Computed values

TlCuMg17Cd5S24 (space group P1), (20-1) surface by r2SCAN => γ_surf 0.61 J m⁻²
kyawthuite (BiSbO4) by HSE06 => calculated minimum direct energy gap 4.54 eV, calculated fundamental gap including spin–orbit effects 4.11 eV
ZnNa2GeO4 (space group Pc) by r2SCAN => crystallographic density Dx 3.89 g/cm³, decomposition energy (negative if stable) -20 meV atom⁻¹, atomization energy per atom 4.25 eV/atom
RuMg3I8 (space group R-3m) by HSE06+D3 => ΔEf -0.96 eV/atom